{"compound": "ordered Si₂.₅Ge₀.₅C₂", "space_group": "Cm", "method": "GGA-PBEsol", "shortest Ge–X distance (X in the first shell) [Å]": 2.286, "maximum first-shell bond length around germanium [Å]": 2.302}
{"compound": "C₃NbTaW", "space_group": "P3m1", "method": "GGA-PBEsol", "formation energy per atom [eV atom⁻¹]": -0.4}
{"compound": "C₂GePb₃", "space_group": "P3m1", "system": "uniaxial strain ∥ [0001]: +4.5%", "method": "GGA-PBE", "atomic volume [A^3/atom]": 24}
{"compound": "PbSeTeZn", "space_group": "R3m", "method": "r²SCAN", "theoretical minimum direct band gap [eV]": 1.293}
{"compound": "α2-trititanium aluminide", "system": "sheared by +1.2% between the [0001] and [1-100] axes", "method": "GGA-PBEsol", "remark": "without LO-TO splitting", "top zone-centre optical mode [cm-1]": 323}
{"compound": "S₂SeSn₃", "space_group": "Immm", "method": "GGA-PBEsol", "mass density [g/cm^3]": 5.635, "mean nearest-neighbour distance [Å]": 2.876, "a [Å]": 4.106, "b-axis length [Å]": 5.820, "unit-cell edge length c [Å]": 12.31, "Sn-site bond length averaged over the 6 nearest neighbours [Å]": 2.906}
{"compound": "Br₂Ca₂CuO₂", "system": "sheet, both in-plane lattice constants changed by +2.4%", "method": "DFT-LDA", "remark": "without LO-TO splitting", "top zone-centre optical mode [cm-1]": 589}
{"compound": "CoGe₃Pd₂Ti₃", "space_group": "Amm2", "system": "uniaxial strain ∥ [100]: -0.5%", "method": "GGA-PBE", "atomic volume [A^3/atom]": 15}